Compound & Symmetry & Method & Remark & Result & experiment \\
\hline
RuVO$_5$ & Cc & r2SCAN+U & - & net magnetic moment μ 0.00 Bohr magnetons per atom & - \\
CeAuSb & P6$_3$/mmc & r2SCAN meta-GGA & - & crystallographic density D$_x$ 9.61 g/cc; energy above the lowest-energy combination of other phases 1 meV atom⁻¹; cohesive energy (E$_{coh}$) 4.33 eV atom⁻¹; D(E$_F$) 0.24 per eV per atom & - \\
boron oxyfluoride & Pca2$_1$ & r2SCAN+D4 & - & computed minimum vertical gap of the isolated monolayer minus its band gap 0.00 eV; IP of the freestanding monolayer 10.90 eV; vacuum level difference across the freestanding monolayer 0.00 eV; computed E$_g$(monolayer) − E$_g$(bulk) 0.13 eV; net magnetic moment per unit area of a freestanding monolayer 0 μB per nm² & - \\
Sr2FeO3Cl & P4/nmm & r2SCAN meta-GGA & - & ΔE$_f$ -2.63 eV atom⁻¹ & - \\
Mg$_2$Zn$_5$Te$_7$ & I$\bar{4}$m2 & r2SCAN meta-GGA & - & ΔE$_f$ -0.70 eV atom⁻¹ & - \\
Cs$_2$AgNiF$_6$ & I4/mmm & r2SCAN+U & the magnetic order is undecided & net magnetic moment μ 0.10 Bohr magnetons per atom & - \\
Zn4MnN4F & I-4 & HSE06 hybrid DFT & - & computed minimum direct band gap 2.36 eV & - \\
Al$_3$RhO$_6$ & R$\bar{3}$ & r2SCAN meta-GGA & - & cell volume per atom 9.0 Å3/atom & - \\
PdAu$_2$O$_4$ & I4$_1$/a & r2SCAN+rVV10 & - & cell volume per atom 15.4 Å3/atom & - \\
Na$_2$CaZn$_3$As$_4$ & Imm2 & DFT (PBEsol) & - & direction-averaged CLTE (PBEsol, full QHA, T = 300 K) 26.2 10⁻⁶/K; magnitude ratio of negative to positive mode contributions to the CTE at 300 K (PBEsol) 0.0 % & - \\
Sr$_4$CaSb$_4$ & Cmce & r2SCAN+rVV10 & - & crystallographic density D$_x$ 4.74 g/cc; energy above the lowest-energy combination of other phases 2 meV atom⁻¹; cohesive energy (E$_{coh}$) 3.60 eV atom⁻¹ & - \\
PbC$_4$F$_2$ & P$\bar{1}$ & r2SCAN+rVV10 & - & cell volume per atom 12.4 Å3/atom & - \\
EuRe$_2$ & P6$_3$/mmc & r2SCAN meta-GGA & - & crystallographic density D$_x$ 15.32 g/cc; energy above the lowest-energy combination of other phases 200 meV atom⁻¹; cohesive energy (E$_{coh}$) 5.55 eV atom⁻¹; D(E$_F$) 1.07 per eV per atom & - \\
NiFeO$_2$(OH)$_2$ & Fdd2 & r2SCAN+U & - & crystallographic density D$_x$ 4.75 g/cc; energy above the lowest-energy combination of other phases 41 meV atom⁻¹ & - \\
CaTi(BO$_3$)$_2$ & R$\bar{3}$ & r2SCAN+rVV10 & - & cell volume per atom 10.3 Å3/atom & - \\
ScRe2Si2 & Pmmn & r2SCAN meta-GGA & - & cell volume per atom 16.1 Å3/atom & - \\
Cs$_2$KNiF$_6$ & I4/mmm & r2SCAN+U & - & crystallographic density D$_x$ 4.46 g/cc & - \\
Sc2ON & I41/amd & r2SCAN meta-GGA & - & cell volume per atom 11.2 Å3/atom & - \\
GdAsO4 & Cmcm & r2SCAN+rVV10 & the magnetic order is undecided & net magnetic moment μ 0.00 Bohr magnetons per atom & - \\
iron oxyfluoride & Pmn2$_1$ & DFT (PBE) & - & maximum local magnetic moment 3.79 μB; magnetization 1.66 T & FeOF (tetragonal, P42/mnm): ordered moment 4.8 μB (for Fe, neutron diffraction) \\
K$_3$Ni$_4$O$_8$ & R$\bar{3}$m & r2SCAN+rVV10 & the magnetic order is undecided & net magnetic moment μ 0.20 Bohr magnetons per atom & - \\
MnSeO4 & Pnma & r2SCAN+U+rVV10 & - & net magnetic moment μ 0.00 Bohr magnetons per atom & - \\
MnThI$_6$ & R$\bar{3}$ & r2SCAN+U & - & computed band-gap energy 2.83 eV & - \\
LuY$_2$O$_4$Br & Cmcm & the Bethe-Salpeter equation (on r2SCAN's bands) & - & lowest singlet exciton binding energy from the Bethe–Salpeter equation 0.502 eV; E(first bright exciton) − E(S$_1$) 141 meV; energy of the first non-dark singlet exciton relative to the lowest singlet 0.000 meV & - \\